Relaxed structures from a DFT study of C on O's site next to C on O's site in HfO2 (Pca21); at a 4-fold site of O

They can include metastable forms, forms that only their symmetry keeps from distorting, and reference structures, such as a clean host or a free molecule. Many lattices were held, and may come from another functional. Learned potentials proposed many of the starting structures, and made any amorphous part.

A supercell with the defect (2 C, 32 Hf and 62 O atoms, charge +2), relaxed in r2SCAN:
96
Lattice="10.4922 0 0 0 5.0301 10.1176 5.2461 -10.0602 0" pbc="T T T"
Hf 10.717 -8.988 0.016
Hf 5.394 -8.905 0.003
Hf 8.357 -6.461 0.033
Hf 13.266 -6.222 0.002
Hf 10.663 -3.863 0.008
Hf 5.025 -3.485 0.26
C 6.494 -5.279 0.767
O 11.883 -5.251 1.278
O 3.952 -4.905 1.333
O 9.289 -4.906 1.278
O 6.636 -0.267 1.311
O 1.386 -0.226 1.272
O 3.996 0.151 1.271
O 9.259 0.162 1.263
O 3.514 -2.342 1.561
O 11.182 -7.951 1.832
O 5.946 -7.917 1.815
O 13.794 -7.25 1.816
O 11.219 -2.862 1.805
O 8.6 -2.215 1.784
O 8.615 -7.244 1.872
O 5.98 -2.878 1.952
Hf 7.747 -3.877 2.529
Hf 12.926 -3.878 2.531
Hf 10.304 -1.178 2.549
Hf 5.005 -6.283 2.568
Hf 10.383 -6.229 2.584
Hf 5.077 -1.123 2.614
Hf 2.42 1.127 2.557
Hf 7.689 1.143 2.56
O 6.482 -5.237 3.67
O 11.733 -5.208 3.806
O 3.842 -4.838 3.813
O 9.116 -4.842 3.78
O 1.213 -0.199 3.802
O 3.83 0.177 3.809
O 9.075 0.179 3.808
O 6.457 -0.205 3.908
O 7.159 -7.894 4.327
O 12.411 -7.882 4.343
O 12.417 -2.827 4.293
O 4.516 -2.18 4.331
O 9.809 -7.193 4.379
O 15.022 -7.197 4.362
O 7.21 -2.891 4.369
O 9.773 -2.145 4.365
Hf 8.036 -6.203 5.025
Hf 5.43 -3.868 5.016
Hf 13.273 -6.18 5.065
Hf 10.676 -3.82 5.056
Hf 2.792 -1.171 5.094
Hf 8.033 -1.166 5.134
Hf 5.431 1.211 5.139
Hf 10.66 1.166 5.067
O 6.631 -5.225 6.265
O 11.9 -5.186 6.317
O 9.252 -4.794 6.282
O 14.524 -4.816 6.324
O 11.909 -0.167 6.329
O 9.284 0.216 6.328
O 4.04 0.196 6.353
O 6.675 -0.167 6.56
O 5.951 -2.831 6.843
O 11.245 -2.832 6.838
O 3.324 2.885 6.825
O 8.605 -2.158 6.906
O 3.343 -2.142 6.903
O 0.701 2.173 6.864
O 5.975 2.222 6.87
O 8.568 2.885 6.861
Hf 10.31 -6.131 7.508
Hf 7.685 -3.845 7.532
Hf 10.361 -1.139 7.544
Hf 15.569 -6.191 7.559
Hf 12.966 -3.857 7.604
Hf 5.047 -1.176 7.631
Hf 2.456 1.212 7.595
Hf 7.729 1.29 7.68
O 11.73 -5.254 8.845
O 6.451 -5.219 8.823
O 9.094 -4.756 8.82
O 14.345 -4.875 8.857
O 11.71 -0.186 8.861
O 9.047 0.109 8.859
O 3.83 0.24 8.905
O 4.436 3 9.246
O 9.959 -2.243 9.346
O 9.699 2.774 9.327
O 7.192 -2.905 9.399
O 12.45 -2.921 9.437
O 4.513 -2.205 9.385
O 1.885 2.2 9.393
O 6.996 2.165 9.423
C 6.294 -0.38 9.654
Hf 2.744 3.948 10.049
Hf 8.038 3.819 10.108

A supercell with the defect (2 C, 32 Hf and 62 O atoms, charge +2), relaxed in HSE06:
96
Lattice="10.4922 0 0 0 5.0301 10.1176 5.2461 -10.0602 0" pbc="T T T"
Hf 10.718 -8.981 0.026
Hf 5.395 -8.898 0.012
Hf 8.357 -6.463 0.031
Hf 13.266 -6.225 0.008
Hf 10.663 -3.859 0.016
Hf 5.015 -3.482 0.269
C 6.5 -5.267 0.768
O 11.89 -5.243 1.282
O 3.956 -4.908 1.341
O 9.294 -4.916 1.279
O 6.649 -0.252 1.317
O 1.4 -0.213 1.276
O 4.01 0.137 1.274
O 9.272 0.152 1.266
O 3.518 -2.354 1.551
O 5.954 -7.906 1.807
O 11.194 -7.938 1.823
O 13.804 -7.259 1.804
O 11.228 -2.853 1.795
O 8.609 -2.225 1.773
O 8.627 -7.259 1.856
O 5.989 -2.863 1.933
Hf 7.744 -3.867 2.544
Hf 12.925 -3.879 2.539
Hf 5.002 -6.288 2.577
Hf 10.38 -6.231 2.588
Hf 10.305 -1.18 2.554
Hf 5.081 -1.124 2.623
Hf 2.421 1.132 2.565
Hf 7.691 1.151 2.568
O 6.467 -5.224 3.671
O 11.72 -5.199 3.81
O 3.829 -4.851 3.82
O 9.102 -4.855 3.784
O 1.2 -0.188 3.805
O 3.816 0.161 3.809
O 9.063 0.166 3.808
O 6.445 -0.194 3.915
O 7.15 -7.883 4.316
O 12.403 -7.872 4.333
O 15.01 -7.211 4.35
O 12.408 -2.819 4.284
O 4.509 -2.193 4.317
O 9.8 -7.206 4.365
O 7.2 -2.879 4.356
O 9.763 -2.158 4.351
Hf 8.038 -6.209 5.034
Hf 5.428 -3.867 5.026
Hf 13.27 -6.184 5.074
Hf 10.676 -3.816 5.065
Hf 2.792 -1.177 5.099
Hf 8.035 -1.168 5.139
Hf 5.43 1.218 5.148
Hf 10.662 1.169 5.073
O 6.645 -5.214 6.269
O 11.91 -5.177 6.325
O 9.266 -4.806 6.288
O 14.537 -4.829 6.33
O 11.921 -0.159 6.334
O 9.3 0.2 6.324
O 4.052 0.185 6.354
O 6.685 -0.158 6.571
O 5.961 -2.823 6.832
O 11.255 -2.821 6.826
O 3.336 2.87 6.813
O 3.355 -2.155 6.89
O 8.615 -2.17 6.89
O 0.711 2.184 6.853
O 5.987 2.236 6.856
O 8.581 2.873 6.85
Hf 10.312 -6.135 7.519
Hf 7.688 -3.841 7.54
Hf 10.364 -1.142 7.548
Hf 15.57 -6.195 7.57
Hf 12.968 -3.854 7.613
Hf 5.047 -1.184 7.632
Hf 2.456 1.215 7.603
Hf 7.733 1.298 7.685
O 6.442 -5.21 8.83
O 9.082 -4.768 8.825
O 11.719 -5.243 8.853
O 14.334 -4.886 8.861
O 11.697 -0.177 8.866
O 9.037 0.099 8.853
O 3.818 0.226 8.906
O 4.422 2.985 9.238
O 9.946 -2.253 9.337
O 9.688 2.763 9.317
O 7.185 -2.891 9.385
O 12.441 -2.908 9.424
O 4.505 -2.215 9.375
O 1.873 2.209 9.381
O 6.992 2.176 9.407
C 6.286 -0.376 9.663
Hf 8.037 3.816 10.116
Hf 2.743 3.945 10.055

A supercell with the defect (2 C, 32 Hf and 62 O atoms, charge +2), relaxed in PBEsol:
96
Lattice="10.4922 0 0 0 5.0301 10.1176 5.2461 -10.0602 0" pbc="T T T"
Hf 10.718 -8.989 0.014
Hf 5.394 -8.908 0.002
Hf 8.355 -6.461 0.029
Hf 13.268 -6.221 0
Hf 10.664 -3.864 0.004
Hf 5.026 -3.484 0.261
C 6.494 -5.276 0.785
O 11.883 -5.252 1.281
O 3.952 -4.908 1.337
O 9.289 -4.906 1.28
O 6.635 -0.27 1.315
O 1.384 -0.229 1.275
O 3.993 0.151 1.277
O 9.256 0.161 1.268
O 3.519 -2.345 1.552
O 11.18 -7.954 1.83
O 5.948 -7.918 1.811
O 13.794 -7.25 1.815
O 11.22 -2.863 1.802
O 8.601 -2.218 1.782
O 8.615 -7.242 1.871
O 5.981 -2.879 1.956
Hf 7.743 -3.887 2.519
Hf 12.926 -3.878 2.528
Hf 10.302 -1.179 2.548
Hf 5.006 -6.283 2.564
Hf 10.383 -6.228 2.581
Hf 5.076 -1.122 2.614
Hf 2.418 1.124 2.555
Hf 7.687 1.142 2.559
O 6.483 -5.24 3.677
O 11.735 -5.208 3.809
O 3.845 -4.835 3.815
O 9.118 -4.841 3.782
O 1.215 -0.202 3.805
O 3.832 0.18 3.816
O 9.076 0.179 3.813
O 6.458 -0.206 3.912
O 7.158 -7.895 4.324
O 12.41 -7.882 4.339
O 12.417 -2.828 4.29
O 4.515 -2.18 4.33
O 9.809 -7.19 4.378
O 15.021 -7.196 4.362
O 7.212 -2.894 4.366
O 9.773 -2.141 4.365
Hf 8.037 -6.201 5.021
Hf 5.434 -3.869 5.012
Hf 13.275 -6.179 5.061
Hf 10.678 -3.82 5.052
Hf 2.795 -1.171 5.095
Hf 8.034 -1.168 5.133
Hf 5.432 1.211 5.138
Hf 10.661 1.164 5.064
O 6.63 -5.226 6.269
O 11.899 -5.185 6.32
O 9.249 -4.789 6.284
O 14.524 -4.814 6.327
O 11.909 -0.166 6.334
O 9.283 0.219 6.333
O 4.04 0.198 6.36
O 6.676 -0.165 6.563
O 5.952 -2.829 6.838
O 11.247 -2.831 6.834
O 3.325 2.887 6.822
O 8.606 -2.155 6.907
O 3.345 -2.139 6.906
O 0.702 2.172 6.862
O 5.977 2.223 6.87
O 8.568 2.887 6.858
Hf 10.308 -6.128 7.503
Hf 7.682 -3.844 7.528
Hf 10.361 -1.137 7.542
Hf 15.568 -6.189 7.556
Hf 12.966 -3.857 7.602
Hf 5.052 -1.172 7.633
Hf 2.457 1.213 7.593
Hf 7.729 1.292 7.68
O 11.732 -5.258 8.848
O 6.452 -5.218 8.826
O 9.095 -4.752 8.823
O 14.347 -4.873 8.862
O 11.713 -0.187 8.865
O 9.049 0.111 8.864
O 3.832 0.241 8.912
O 4.435 3 9.239
O 9.961 -2.243 9.342
O 9.695 2.774 9.322
O 7.185 -2.903 9.395
O 12.451 -2.924 9.436
O 4.518 -2.199 9.39
O 1.883 2.2 9.391
O 6.992 2.157 9.427
C 6.285 -0.39 9.661
Hf 2.747 3.949 10.046
Hf 8.038 3.818 10.106

A supercell with the defect (2 C, 32 Hf and 62 O atoms, charge +2), relaxed in RPBE:
96
Lattice="10.4922 0 0 0 5.0301 10.1176 5.2461 -10.0602 0" pbc="T T T"
Hf 10.718 -8.997 0.004
Hf 8.352 -6.462 0.03
Hf 5.041 -3.487 0.247
C 6.482 -5.296 0.772
O 11.872 -5.264 1.27
O 3.947 -4.9 1.32
O 9.277 -4.89 1.269
O 6.619 -0.29 1.304
O 1.37 -0.244 1.265
O 3.976 0.174 1.268
O 9.24 0.175 1.259
O 3.506 -2.321 1.576
O 5.935 -7.931 1.823
O 13.777 -7.233 1.836
O 11.203 -2.877 1.819
O 8.584 -2.2 1.802
O 11.16 -7.973 1.852
O 8.587 -7.211 1.898
O 5.962 -2.905 1.981
Hf 7.746 -3.894 2.502
Hf 12.927 -3.874 2.52
Hf 10.3 -1.176 2.542
Hf 2.418 1.124 2.549
Hf 5.012 -6.275 2.551
Hf 10.386 -6.227 2.574
Hf 5.071 -1.122 2.606
Hf 7.686 1.138 2.551
O 6.504 -5.258 3.66
O 11.751 -5.221 3.797
O 3.861 -4.819 3.8
O 9.136 -4.823 3.77
O 1.23 -0.215 3.795
O 3.848 0.199 3.81
O 9.089 0.195 3.805
O 6.471 -0.221 3.903
O 12.433 -2.84 4.304
O 1.928 2.147 4.347
O 9.828 -7.171 4.4
O 15.045 -7.174 4.38
O 7.229 -2.911 4.385
O 4.529 -2.159 4.353
O 9.79 -2.121 4.388
O 7.182 2.16 4.361
Hf 8.037 -6.197 5.009
Hf 5.436 -3.868 5.001
Hf 10.678 -3.822 5.042
Hf 13.279 -6.177 5.051
Hf 2.795 -1.165 5.091
Hf 8.032 -1.168 5.128
Hf 5.434 1.206 5.13
Hf 10.659 1.163 5.059
O 6.613 -5.241 6.254
O 11.887 -5.198 6.305
O 9.234 -4.774 6.27
O 14.509 -4.798 6.314
O 11.895 -0.177 6.323
O 9.264 0.237 6.331
O 4.028 0.212 6.353
O 6.665 -0.18 6.554
O 3.304 2.908 6.841
O 5.935 -2.844 6.855
O 11.23 -2.848 6.854
O 3.326 -2.121 6.927
O 8.588 -2.139 6.931
O 0.685 2.154 6.885
O 5.955 2.2 6.895
O 8.547 2.902 6.877
Hf 15.566 -6.188 7.544
Hf 10.307 -6.125 7.49
Hf 7.679 -3.848 7.517
Hf 10.358 -1.137 7.536
Hf 12.966 -3.858 7.594
Hf 5.054 -1.167 7.632
Hf 2.459 1.212 7.587
Hf 7.723 1.281 7.675
O 11.746 -5.274 8.834
O 6.462 -5.231 8.811
O 9.108 -4.734 8.81
O 14.36 -4.862 8.851
O 11.729 -0.199 8.853
O 9.053 0.12 8.862
O 3.855 0.259 8.902
O 9.713 2.79 9.341
O 4.459 3.025 9.257
O 7.195 -2.918 9.41
O 4.525 -2.191 9.402
O 9.984 -2.223 9.367
O 1.904 2.184 9.413
O 12.468 -2.945 9.459
O 7.005 2.136 9.451
C 6.291 -0.4 9.644
Hf 2.747 3.953 10.04
Hf 5.393 -3.882 10.111
Hf 13.268 -1.19 10.108
Hf 10.665 1.163 10.113
Hf 8.039 3.819 10.098
